At the HSE06@PBE level, K2AgSbBr6 [Fm-3m] (external pressure of 4 GPa) shows a calculated minimum direct band gap of 2.649 eV.